Simulation summary

We ran GGA-PBE on a neutral Ba vacancy in Ba2ZnWO6 (Fm-3m) (40-atom cell) (remark: doubtful: the moment doesn't fit the electron count, so bands are partly filled on this k-mesh) and found that its net spin moment of the cell is 0.767 μB and its largest spin moment on one atom is 0.045 μB.
We ran r²SCAN on N substituting for O (site 1 of 4) in LuYTa2O8 (C2) (6.25% N) and found that its net spin moment of the cell is 1 μB and its largest spin moment on one atom is 0.583 μB.
We ran LDA on a neutral vacant F site (next to 3 Li and 3 Na) in Na2LiF3 (P-3m1, #164) (supercell of 24 atoms) (remark: doubtful) and found that its net spin moment of the cell is 0.125 μB and its largest spin moment on one atom is 0.005 μB.
We ran r²SCAN on a Cl-on-O substitution (site 1 of 2) in ScBi2FeO6 (R3, #146) (16.7% Cl-doped) (remark: not the ground state) and found that its net spin moment of the cell is 4 μB and its largest spin moment on one atom is 3.295 μB.
We ran rev-vdW-DF2 on a neutral vacant B site (site 1 of 2) in boron nitride (P-6m2, #187) (supercell of 36 atoms) (remark: doubtful: the moment doesn't fit the electron count, so bands are partly filled on this k-mesh) and found that its net spin moment of the cell is 0.775 μB and its largest spin moment on one atom is 0.150 μB.
When N substituting for O (site 2 of 4) in BaSrRu2O6 (Amm2) (1 in 18) is calculated with HSE (remark: doubtful), the net spin moment of the cell is 9 μB.
When a Si-on-Bi substitution (4-fold site) in a sheet of Bi2OS2 (1-in-8 replacement) is calculated with GGA-PBEsol (remark: doubtful), the net spin moment of the cell is 0.226 μB and the largest spin moment on one atom is 0.047 μB.
We ran GGA-PBEsol on a K-on-Ba substitution (9-fold site) in Ba4Ti2PtO10 (Cmce, #64) (1-in-8 replacement) (remark: doubtful) and found that its net spin moment of the cell is 0.317 μB and its largest spin moment on one atom is 0.178 μB.